Computed values

solid Mo(C5Me5)(CH2SiMe3)O2 (CH2SiMe3 has SMILES C[Si](C)(C)[CH2-]), molecular crystal, space group Pnma, 4 formula units per primitive cell, hypothetical packing copied from the W analogue by PBE0-D4//rev-vdW-DF2 (remark: the same calculation in rev-vdW-DF2 missed its lab check on differences between like compounds) → electronic sublimation energy (no vibrational corrections) 111.2 kJ/mol, sublimation enthalpy at 298 K from the static energy with a −2RT correction 106.2 kJ/mol, D4 dispersion correction to the static sublimation energy 116.3 kJ/mol
solid C12H32N4Si (SMILES CC(C)N[Si](NC(C)C)(NC(C)C)NC(C)C), molecular crystal, space group C2, 1 formula unit per primitive cell by r2SCAN+rVV10//rev-vdW-DF2 (remark: the same calculation in rev-vdW-DF2 missed its lab check on differences between like compounds) → electronic sublimation energy (no vibrational corrections) 138.5 kJ/mol, Δ_subH at 298 K 132.7 kJ/mol
solid Zn(C9H16NO2)2 (C9H16NO2 has SMILES CCOC([O-])=CC(C)=NC(C)C), crystalline molecular solid, P21/c symmetry, primitive-cell Z = 4 by r2SCAN+rVV10//rev-vdW-DF2 (remark: the same calculation in rev-vdW-DF2 missed its lab check on differences between like compounds) → electronic sublimation energy (no vibrational corrections) 147.0 kJ/mol, sublimation enthalpy at 298 K from the static energy with a −2RT correction 142.0 kJ/mol
the sublimation Ga2(mmp)2(Me)4(s) → Ga2(mmp)2(Me)4(g), molecular crystal, space group P21/c, 2 formula units per primitive cell, hypothetical packing copied from the In analogue by r2SCAN-D4//rev-vdW-DF2 (remark: the same calculation in rev-vdW-DF2 missed its lab check on differences between like compounds) → electronic sublimation energy (no vibrational corrections) 110.4 kJ/mol, Δ_subH at 298 K 105.5 kJ/mol, D4 dispersion correction to the static sublimation energy 75.1 kJ/mol
the sublimation Rh2(cod)2Cl2(s) → Rh2(cod)2Cl2(g), molecular crystal, space group P21/c, 4 formula units per primitive cell by r2SCAN+rVV10//rev-vdW-DF2 (remark: the same calculation in rev-vdW-DF2 missed its lab check on differences between like compounds) → electronic sublimation energy (no vibrational corrections) 148.0 kJ/mol, sublimation enthalpy at 298 K from the static energy with a −2RT correction 143.1 kJ/mol
solid Hf(acac)3(OiPr), molecular crystal, space group Pna21, 4 formula units per primitive cell, hypothetical packing copied from the Zr analogue by r2SCAN-D4//rev-vdW-DF2 (remark: the same calculation in rev-vdW-DF2 missed its lab check on differences between like compounds) → electronic sublimation energy (no vibrational corrections) 136.9 kJ/mol, sublimation enthalpy at 298 K from the static energy with a −2RT correction 131.9 kJ/mol, D4 dispersion correction to the static sublimation energy 87.9 kJ/mol
solid Mo(C11H19N2)3(NMe2) (C11H19N2 has SMILES CC(C)(C)c1cc(C(C)(C)C)[n-]n1), disordered molecular crystal modeled as ordered, space group P-1, 2 formula units in the primitive cell by r2SCAN-D4//rev-vdW-DF2 (remark: the same calculation in rev-vdW-DF2 missed its lab check on differences between like compounds) → electronic sublimation energy (no vibrational corrections) 143.1 kJ/mol, sublimation enthalpy at 298 K from the static energy with a −2RT correction 138.2 kJ/mol, D4 dispersion correction to the static sublimation energy 115.7 kJ/mol
the sublimation 1/2 Hf2(NMe2)8(s) → HfC8H24N4(g), molecular crystal, space group C2/c, 2 formula units per primitive cell by PBE0-D4//rev-vdW-DF2 (remark: the same calculation in rev-vdW-DF2 missed its lab check on differences between like compounds) → electronic sublimation energy (no vibrational corrections) 82.8 kJ/mol, Δ_subH at 298 K 76.0 kJ/mol
the sublimation Zn2(C10H14NO)2(Et)2(s) → Zn2(C10H14NO)2(Et)2(g) (C10H14NO has SMILES Cc1cccc(CC(C)(C)[O-])n1), molecular crystal, space group P1, 1 formula unit per primitive cell by PBE0-D4//rev-vdW-DF2 (remark: the same calculation in rev-vdW-DF2 missed its lab check on differences between like compounds) → electronic sublimation energy (no vibrational corrections) 150.5 kJ/mol, sublimation enthalpy at 298 K from the static energy with a −2RT correction 145.5 kJ/mol, D4 dispersion correction to the static sublimation energy 161.5 kJ/mol
solid Ti(C7H7)(C5H4Me) (C7H7 has SMILES C1=CC=C[CH-]C=C1), P21/c molecular solid, 4 f.u. in each primitive cell, hypothetical packing borrowed from the analogous zirconium compound by r2SCAN+rVV10//rev-vdW-DF2 (remark: the same calculation in rev-vdW-DF2 missed its lab check on differences between like compounds) → electronic sublimation energy (no vibrational corrections) 107.7 kJ/mol, Δ_subH at 298 K 102.0 kJ/mol
solid In(iPr-guan)3, crystalline molecular solid, P-1 symmetry, primitive-cell Z = 2 by rev-vdW-DF2 (remark: this method missed its lab check on differences between like compounds; this functional's sublimation energies depend on the pseudopotentials) → electronic sublimation energy (no vibrational corrections) 151.6 kJ/mol, Δ_subH at 298 K 148.0 kJ/mol, E(unrelaxed isolated molecule) − E(crystal per molecule) 160.6 kJ/mol, energy of the gas-phase optimised molecule relative to the isolated molecule in its crystal conformation -9.0 kJ/mol
solid Y(C5Me5)2(allyl), crystalline molecular solid, P21/c symmetry, primitive-cell Z = 4 by r2SCAN-D4//rev-vdW-DF2 (remark: the same calculation in rev-vdW-DF2 missed its lab check on differences between like compounds) → electronic sublimation energy (no vibrational corrections) 112.0 kJ/mol, sublimation enthalpy at 298 K from the static energy with a −2RT correction 107.0 kJ/mol, D4 dispersion correction to the static sublimation energy 77.4 kJ/mol
solid Ru(C4H6)(CO)3 (C4H6 has SMILES C=CC=C), molecular crystal, space group Pnma, 4 formula units per primitive cell, hypothetical packing copied from the Fe analogue by r2SCAN-D4//rev-vdW-DF2 (remark: the same calculation in rev-vdW-DF2 missed its lab check on differences between like compounds) → electronic sublimation energy (no vibrational corrections) 69.0 kJ/mol, Δ_subH at 298 K 63.6 kJ/mol, D4 dispersion correction to the static sublimation energy 39.9 kJ/mol
solid Ga(C11H22N3Si2)(Me)2 (C11H22N3Si2 has SMILES C[Si](C)(C)[N-]c1cccc(N[Si](C)(C)C)n1), P21/c molecular solid, 4 f.u. in each primitive cell, hypothetical packing borrowed from the analogous aluminum compound by r2SCAN-D4//rev-vdW-DF2 (remark: the same calculation in rev-vdW-DF2 missed its lab check on differences between like compounds) → electronic sublimation energy (no vibrational corrections) 110.5 kJ/mol, sublimation enthalpy at 298 K from the static energy with a −2RT correction 105.5 kJ/mol, D4 dispersion correction to the static sublimation energy 76.2 kJ/mol
solid Sr(C14H23)2(thf) (C14H23 has SMILES CC(C)c1cc(C(C)C)c(C(C)C)[cH-]1), crystalline molecular solid, C2/c symmetry, primitive-cell Z = 2 by r2SCAN+rVV10//rev-vdW-DF2 (remark: the same calculation in rev-vdW-DF2 missed its lab check on differences between like compounds) → electronic sublimation energy (no vibrational corrections) 187.3 kJ/mol, sublimation enthalpy at 298 K from the static energy with a −2RT correction 182.4 kJ/mol
solid Zn(C14H28N3OS)2 (C14H28N3OS has SMILES CC(C)N(C(=O)N=C([S-])N(C(C)C)C(C)C)C(C)C), molecular solid, space group P21, 2 formula units in the primitive cell by PBE0-D4//rev-vdW-DF2 (remark: the same calculation in rev-vdW-DF2 missed its lab check on differences between like compounds) → electronic sublimation energy (no vibrational corrections) 150.6 kJ/mol, Δ_subH at 298 K 147.8 kJ/mol, D4 dispersion correction to the static sublimation energy 181.8 kJ/mol
sublimation Zn2(C7H12NS2)4(s) → Zn2(C7H12NS2)4(g) (C7H12NS2 has SMILES S=C([S-])N1CCCCCC1), crystalline molecular solid, P21/c symmetry, primitive-cell Z = 2 by PBE0-D4//rev-vdW-DF2 (remark: the same calculation in rev-vdW-DF2 missed its lab check on differences between like compounds) → electronic sublimation energy (no vibrational corrections) 257.6 kJ/mol, sublimation enthalpy at 298 K from the static energy with a −2RT correction 252.7 kJ/mol, D4 dispersion correction to the static sublimation energy 265.7 kJ/mol
solid Ga(C7H9O2)3 (C7H9O2 has SMILES CC(=O)C1=C([O-])CCC1), P21/c molecular solid, 4 f.u. in each primitive cell, hypothetical packing borrowed from the analogous aluminum compound by PBE0-D4//rev-vdW-DF2 (remark: the same calculation in rev-vdW-DF2 missed its lab check on differences between like compounds) → electronic sublimation energy (no vibrational corrections) 168.9 kJ/mol, sublimation enthalpy at 298 K from the static energy with a −2RT correction 164.0 kJ/mol, D4 dispersion correction to the static sublimation energy 180.2 kJ/mol
sublimation 1/2 Ga2(NHtBu)2Cl4(s) → GaC4Cl2H10N(g), crystalline molecular solid, P21/c symmetry, primitive-cell Z = 2 by rev-vdW-DF2 (remark: this method missed its lab check on differences between like compounds; this functional's sublimation energies depend on the pseudopotentials) → electronic sublimation energy (no vibrational corrections) 176.3 kJ/mol, Δ_subH at 298 K 169.5 kJ/mol
solid Ga(iPr-guan)2(NMe2), crystalline molecular solid, P21/c symmetry, primitive-cell Z = 4 by PBE0-D4//rev-vdW-DF2 (remark: the same calculation in rev-vdW-DF2 missed its lab check on differences between like compounds) → electronic sublimation energy (no vibrational corrections) 108.5 kJ/mol, sublimation enthalpy at 298 K from the static energy with a −2RT correction 103.5 kJ/mol, D4 dispersion correction to the static sublimation energy 124.8 kJ/mol
solid In(iPr-amd)2Cl, crystalline molecular solid, C2/c symmetry, primitive-cell Z = 2 by r2SCAN-D4//rev-vdW-DF2 (remark: the same calculation in rev-vdW-DF2 missed its lab check on differences between like compounds) → electronic sublimation energy (no vibrational corrections) 129.1 kJ/mol, Δ_subH at 298 K 125.6 kJ/mol, D4 dispersion correction to the static sublimation energy 81.3 kJ/mol
sublimation In2(C7H13N2)2(Me)4(s) → In2(C7H13N2)2(Me)4(g) (C7H13N2 has SMILES CC(C)[N-]C1=NCCC1), P21/c molecular solid, 2 f.u. in each primitive cell, hypothetical packing borrowed from the analogous aluminum compound by PBE0-D4//rev-vdW-DF2 (remark: the same calculation in rev-vdW-DF2 missed its lab check on differences between like compounds; the real compound may be bridged, and far less volatile) → electronic sublimation energy (no vibrational corrections) 123.4 kJ/mol, sublimation enthalpy at 298 K from the static energy with a −2RT correction 118.4 kJ/mol, D4 dispersion correction to the static sublimation energy 137.3 kJ/mol
solid W(C5H15N2Si)(NtBu)2Br (C5H15N2Si has SMILES CN(C)[N-][Si](C)(C)C), disordered molecular crystal modeled as ordered, space group P21/c, 4 formula units in the primitive cell by rev-vdW-DF2 (remark: this method missed its lab check on differences between like compounds; this functional's sublimation energies depend on the pseudopotentials) → electronic sublimation energy (no vibrational corrections) 117.8 kJ/mol, sublimation enthalpy at 298 K from the static energy with a −2RT correction 112.8 kJ/mol, E(unrelaxed isolated molecule) − E(crystal per molecule) 123.0 kJ/mol, energy of the gas-phase optimised molecule relative to the isolated molecule in its crystal conformation -5.2 kJ/mol
the sublimation 1/2 Ga2(NEt2)2H4(s) → GaC4H12N(g), molecular crystal, space group P21/c, 2 formula units per primitive cell, hypothetical packing copied from the Al analogue by rev-vdW-DF2 (remark: this method missed its lab check on differences between like compounds; this functional's sublimation energies depend on the pseudopotentials) → electronic sublimation energy (no vibrational corrections) 134.5 kJ/mol, sublimation enthalpy at 298 K from the static energy with a −2RT correction 129.6 kJ/mol
sublimation Ga2(C4H7O3)2(Me)4(s) → Ga2(C4H7O3)2(Me)4(g) (C4H7O3 has SMILES COC(=O)C(C)[O-]), crystalline molecular solid, P21/c symmetry, primitive-cell Z = 2 by r2SCAN+rVV10//rev-vdW-DF2 (remark: the same calculation in rev-vdW-DF2 missed its lab check on differences between like compounds) → electronic sublimation energy (no vibrational corrections) 150.2 kJ/mol, Δ_subH at 298 K 143.5 kJ/mol
solid Ru(C10H14)(acac)2 (C10H14 has SMILES CC1=CCC2C=CCC1C2), crystalline molecular solid, P21/c symmetry, primitive-cell Z = 4 by rev-vdW-DF2 (remark: this method missed its lab check on differences between like compounds; this functional's sublimation energies depend on the pseudopotentials) → electronic sublimation energy (no vibrational corrections) 132.3 kJ/mol, sublimation enthalpy at 298 K from the static energy with a −2RT correction 127.4 kJ/mol, E(unrelaxed isolated molecule) − E(crystal per molecule) 136.6 kJ/mol, energy of the gas-phase optimised molecule relative to the isolated molecule in its crystal conformation -4.2 kJ/mol
solid Sn(C8H14NS2)2(Me)2 (C8H14NS2 has SMILES CN(C(=S)[S-])C1CCCCC1), molecular crystal, space group Pnma, Z = 4 by r2SCAN+rVV10//rev-vdW-DF2 (remark: the same calculation in rev-vdW-DF2 missed its lab check on differences between like compounds) → electronic sublimation energy (no vibrational corrections) 191.7 kJ/mol, sublimation enthalpy at 298 K from the static energy with a −2RT correction 186.7 kJ/mol
sublimation 1/2 Al2(C7H13N2)2(Me)4(s) → AlC9H19N2(g) (C7H13N2 has SMILES CC(C)[N-]C1=NCCC1), crystalline molecular solid, P21/c symmetry, primitive-cell Z = 2 by PBE0-D4//rev-vdW-DF2 (remark: the same calculation in rev-vdW-DF2 missed its lab check on differences between like compounds) → electronic sublimation energy (no vibrational corrections) 118.5 kJ/mol, Δ_subH at 298 K 111.4 kJ/mol
solid phase of AsCl3, molecular solid, space group P212121, 4 formula units in the primitive cell by rev-vdW-DF2 (remark: this method missed its lab check on differences between like compounds; this functional's sublimation energies depend on the pseudopotentials) → electronic sublimation energy (no vibrational corrections) 61.5 kJ/mol, Δ_subH at 298 K 56.6 kJ/mol, E(unrelaxed isolated molecule) − E(crystal per molecule) 64.2 kJ/mol, energy of the gas-phase optimised molecule relative to the isolated molecule in its crystal conformation -2.7 kJ/mol
sublimation Y2(C2H12B2N)6(s) → Y2(C2H12B2N)6(g) (C2H12B2N has SMILES [BH3-][N+]([BH3-])(C)C), molecular crystal, space group Pna21, 4 formula units per primitive cell by rev-vdW-DF2 (remark: this method missed its lab check on differences between like compounds; this functional's sublimation energies depend on the pseudopotentials) → electronic sublimation energy (no vibrational corrections) 210.0 kJ/mol, sublimation enthalpy at 298 K from the static energy with a −2RT correction 205.0 kJ/mol, E(unrelaxed isolated molecule) − E(crystal per molecule) 216.3 kJ/mol, energy of the gas-phase optimised molecule relative to the isolated molecule in its crystal conformation -6.3 kJ/mol
sublimation In2(NMe2)4(Me)2(s) → In2(NMe2)4(Me)2(g), molecular lattice, sp. gr. P21/c, primitive-cell Z = 4, hypothetical packing borrowed from the Ga congener, ordered version of a disordered structure by r2SCAN-D4//rev-vdW-DF2 (remark: the same calculation in rev-vdW-DF2 missed its lab check on differences between like compounds; the real compound may be bridged, and far less volatile) → electronic sublimation energy (no vibrational corrections) 107.9 kJ/mol, sublimation enthalpy at 298 K from the static energy with a −2RT correction 102.9 kJ/mol, D4 dispersion correction to the static sublimation energy 67.7 kJ/mol
solid Sn(StBu)4, molecular crystal, space group P-421c, 2 formula units per primitive cell by PBE0-D4//rev-vdW-DF2 (remark: the same calculation in rev-vdW-DF2 missed its lab check on differences between like compounds) → electronic sublimation energy (no vibrational corrections) 118.3 kJ/mol, Δ_subH at 298 K 114.8 kJ/mol, D4 dispersion correction to the static sublimation energy 135.0 kJ/mol